Simulation summary

Pd2InAl in P4/mmm | DFT-r2SCAN | 3p orbital population per Al atom (occupied states) 2.1 | centre of gravity of the occupied Al 3p states with respect to the Fermi energy -4.21 eV
LiGeSbSe3 in P3m1 | DFT-r2SCAN | 4s orbital population per Ge atom (occupied states) 1.9 | occupied Ge 4s band centre relative to the VBM -6.98 eV | 4p orbital population per Ge atom (occupied states) 1.9 | 5s orbital population per Sb atom (occupied states) 1.9 | occupied Sb 5s band centre relative to the VBM -8.46 eV | 5p orbital population per Sb atom (occupied states) 2.4
Na2U(PO4)2 in P-3 | r2SCAN+U | 2p orbital population per O atom (occupied states) 5.0 | occupied O 2p band centre relative to the VBM -4.05 eV
ScZrCoCu in F4̄3m, #216 | DFT-r2SCAN | 3d orbital population per Sc atom (occupied states) 1.9 | centre of gravity of the occupied Sc 3d states with respect to the Fermi energy -1.95 eV | 4d orbital population per Zr atom (occupied states) 3.3 | centre of gravity of the occupied Zr 4d states with respect to the Fermi energy -2.10 eV | 3d orbital population per Co atom (occupied states) 7.8 | centre of gravity of the occupied Co 3d states with respect to the Fermi energy -2.14 eV